Simulation summary

crystal & case & theory & remark & equilibrium defect charge state across the full band gap of GaN [e] \\
\hline
substitutional Mg on the Ga site near the interface of Al2O3 on GaN(0001) & interface 1 (Al2O3 on Ga-polar GaN(0001)), 3.5 Å into the GaN & TASK & one site in one model; shallow levels aren't counted & -1 \\
Ga dangling bond (backed by three N) with Zn in place of the Ga near the interface of Al2SiO5 on GaN(0001) & interface 1 (Al2SiO5 on Ga-polar GaN(0001)), 0.8 Å into the GaN & HSE & one site in one model; shallow levels aren't counted & 0.00 \\
nitrogen vacancy with an added oxygen atom near the interface of SiO2 deposited on the polar faces of GaN & interface 2 (SiO2 on N-polar GaN(000-1)), 5.9 Å into the GaN & HSE & one site in one model; shallow levels aren't counted & 1 \\
H_i near the Si3N4/GaN(1-100) interface & host a-Si3N4, depth from interface 2: 4.6 Å, bonded neighbors: 1 N at q = +1, 1 Si at q = -1 & TASK & one site in one model; shallow levels aren't counted & 1 \\